A neutral Ni$_{\mathrm{Sb}}$ center (4-fold site) in Ni$_{4}$IrLa$_{2}$Sb$_{3}$ (space group No. 115) (30-atom cell) was studied in GAM, where its density of electronic states g(E) within roughly 0.4 eV on either side of the Fermi level equals 0.924 states/eV per atom.
A Ni$_{\mathrm{Rh}}$ center (13-fold site) in Rh$_{6}$Mg$_{5}$P (space group No. 12) (1 in 12) was studied in HSE, where its density of electronic states g(E) within roughly 0.4 eV on either side of the Fermi level equals 0.247 states/eV per atom.
A neutral B$_{\mathrm{i}}$ center in Ru$_{2}$SrP$_{2}$ (space group No. 139) (25-atom cell) was studied in HSE, where its density of electronic states g(E) within roughly 0.4 eV on either side of the Fermi level equals 0.235 states/eV per atom.
Within r²SCAN+SOC, a La$_{\mathrm{Sc}}$ center (next to 8 Mg and 6 Sc) in Sc$_{4}$Mg$_{5}$Ca (space group No. 123) (1 in 16) is found to have a density of electronic states g(E) within roughly 0.4 eV on either side of the Fermi level of 0.956 states/eV per atom.
A Ta$_{\mathrm{Mo}}$ center (site 3 of 3) in Mo$_{5}$Nb$_{6}$Ge (space group No. 12) (1 in 10) was studied in HSE, where its density of electronic states g(E) within roughly 0.4 eV on either side of the Fermi level equals 0.510 states/eV per atom.
A neutral Rh vacancy (site 1 of 3) in Y4Rh3Pd (space group P4/mmm) (32-atom cell) was studied in r²SCAN+SOC, where its density of electronic states g(E) within roughly 0.4 eV on either side of the Fermi level equals 0.486 states/eV per atom.
Within GGA-PBEsol, an In$_{\mathrm{Al}}$ center (next to 6 Al, 2 Ir and 5 Pd) in Al$_{4}$Pd$_{3}$Ir (space group No. 146) (1 in 16) is found to have a density of electronic states g(E) within roughly 0.4 eV on either side of the Fermi level of 0.385 states/eV per atom.
Within rev-vdW-DF2, Pt$_{2}$PdSb$_{2}$ (space group No. 166) is found to have a density of electronic states g(E) within roughly 0.4 eV on either side of the Fermi level of 0.389 states/eV per atom.
Within HSE, NiCo$_{6}$Ir (space group No. 187) (remark: doubtful: the run may have ended in a false, metastable or unconverged electronic or spin state) is found to have a density of electronic states g(E) within roughly 0.4 eV on either side of the Fermi level of 0.430 states/eV per atom, an electron spin polarization in an energy window around E$_{F}$ of -53.21 % and a largest local magnetic moment (spin contribution) of 2.156 Bohr magnetons.
Within GGA-PBEsol, a neutral V$_{\mathrm{Pt}}$ center in Pt$_{2}$YCa (space group No. 123) (32-atom cell) is found to have a density of electronic states g(E) within roughly 0.4 eV on either side of the Fermi level of 0.438 states/eV per atom.
A neutral V$_{\mathrm{Sc}}$ center in AgPt$_{2}$Sc (space group No. 139) (32-atom cell) was studied in GGA-PBEsol, where its density of electronic states g(E) within roughly 0.4 eV on either side of the Fermi level equals 0.381 states/eV per atom.
A neutral V$_{\mathrm{Bi}}$ center in Bi$_{2}$ScBa$_{3}$O$_{9}$ (space group No. 164) (30-atom cell) was studied in HSE (remark: doubtful: the run may have ended in a false, metastable or unconverged electronic or spin state), where its density of electronic states g(E) within roughly 0.4 eV on either side of the Fermi level equals 0.396 states/eV per atom.
Within BEEF-vdW, Fe7CoB4 (space group Amm2) is found to have a density of electronic states g(E) within roughly 0.4 eV on either side of the Fermi level of 0.764 states/eV per atom, an electron spin polarization in an energy window around E$_{F}$ of -28.01 % and a largest local magnetic moment (spin contribution) of 2.192 Bohr magnetons.
Within DFT-LDA, La$_{2}$Ca$_{3}$ (space group No. 166) is found to have a density of electronic states g(E) within roughly 0.4 eV on either side of the Fermi level of 1.457 states/eV per atom.
A neutral Zr$_{\mathrm{Au}}$ center (next to 5 Au, 1 Sc and 4 Zr) in Au$_{6}$Zr$_{2}$Sc (space group No. 12) (27-atom cell) was studied in GGA-PBEsol, where its density of electronic states g(E) within roughly 0.4 eV on either side of the Fermi level equals 0.565 states/eV per atom.
GaIr$_{2}$ (space group No. 10) was studied in HSE, where its density of electronic states g(E) within roughly 0.4 eV on either side of the Fermi level equals 0.362 states/eV per atom.
ZnPtSr (space group No. 62) was studied in GGA-PBEsol, where its density of electronic states g(E) within roughly 0.4 eV on either side of the Fermi level equals 0.347 states/eV per atom.
Within optB88-vdW, a neutral V$_{\mathrm{Ni}}$ center in NiIr$_{9}$Ti$_{2}$ (space group No. 123) (48-atom cell) is found to have a density of electronic states g(E) within roughly 0.4 eV on either side of the Fermi level of 0.929 states/eV per atom.
Within GGA-PBEsol, a W$_{\mathrm{Ta}}$ center in a sheet of MoTaS$_{2}$Te$_{2}$ (1 in 6) is found to have a density of electronic states g(E) within roughly 0.4 eV on either side of the Fermi level of 0.606 states/eV per atom.
Ti$_{4}$C$_{3}$Sb (space group No. 12) was studied in SCAN+rVV10 (remark: doubtful: this method may have relaxed the cell to another structure than the given one), where its density of electronic states g(E) within roughly 0.4 eV on either side of the Fermi level equals 0.526 states/eV per atom.
A Pb$_{\mathrm{As}}$ center in γ-Rh$_{2}$SrAs$_{2}$ (1 in 10) was studied in HSE, where its density of electronic states g(E) within roughly 0.4 eV on either side of the Fermi level equals 0.401 states/eV per atom.
A Hf$_{\mathrm{W}}$ center in Mo$_{3}$WTaN$_{5}$ (space group No. 156) (1 in 4) was studied in HSE (remark: doubtful: the cell isn't fully relaxed), where its density of electronic states g(E) within roughly 0.4 eV on either side of the Fermi level equals 0.308 states/eV per atom.
An Y$_{\mathrm{Sr}}$ center in Ag$_{2}$CaSr$_{2}$ (space group No. 127) (1 in 12) was studied in HSE, where its density of electronic states g(E) within roughly 0.4 eV on either side of the Fermi level equals 0.609 states/eV per atom.
An Al$_{\mathrm{Zn}}$ center in Zn$_{2}$Ni$_{2}$Ca$_{3}$Sb$_{4}$ (space group No. 164) (1 in 6) was studied in HSE, where its density of electronic states g(E) within roughly 0.4 eV on either side of the Fermi level equals 0.359 states/eV per atom.
Ni$_{6}$Co$_{3}$Fe$_{2}$Mn (space group No. 10) was studied in GGA-PBEsol, where its density of electronic states g(E) within roughly 0.4 eV on either side of the Fermi level equals 1.042 states/eV per atom, its electron spin polarization in an energy window around E$_{F}$ equals -11.42 % and its largest local magnetic moment (spin contribution) equals 2.746 Bohr magnetons.
ordered Sn$_{0.4}$Si$_{0.1}$Ge$_{0.5}$ (space group No. 8) was studied in MS1, where its density of electronic states g(E) within roughly 0.4 eV on either side of the Fermi level equals 0.065 states/eV per atom.
Within GGA-PBEsol, B substituting for N (site 7 of 7) in HfZr2Ti4N7 (space group R3m) (4.76% B) is found to have a density of electronic states g(E) within roughly 0.4 eV on either side of the Fermi level of 0.363 states/eV per atom.
A Sc$_{\mathrm{Zr}}$ center in AlNiZr (space group No. 189) (1 in 9) was studied in GGA-PBEsol, where its density of electronic states g(E) within roughly 0.4 eV on either side of the Fermi level equals 0.571 states/eV per atom.
Pt substituting for Fe (site 4 of 4) in Fe7Co5Ni2 (space group P4/mmm) (7.14% Pt) was studied in r²SCAN+rVV10, where its density of electronic states g(E) within roughly 0.4 eV on either side of the Fermi level equals 0.571 states/eV per atom, its electron spin polarization in an energy window around E$_{F}$ equals -53.77 %, its total spin moment m$_{s}$ of the cell equals 60.77 Bohr magnetons and its largest local magnetic moment (spin contribution) equals 3.347 Bohr magnetons.
A neutral Ag$_{\mathrm{Ni}}$ center (site 1 of 3) in AgNi$_{4}$La$_{2}$P$_{3}$ (space group No. 115) (30-atom cell) was studied in HSEsol, where its density of electronic states g(E) within roughly 0.4 eV on either side of the Fermi level equals 0.301 states/eV per atom.
Within HSE, a Ga$_{\mathrm{Al}}$ center in Al$_{2}$La$_{6}$NO (space group No. 225) (1 in 8) is found to have a density of electronic states g(E) within roughly 0.4 eV on either side of the Fermi level of 0.415 states/eV per atom.
Te substituting for P in Sr2Pd4PSb3 (space group P-4m2) (1 in 4) was studied in r²SCAN, where its density of electronic states g(E) within roughly 0.4 eV on either side of the Fermi level equals 0.453 states/eV per atom.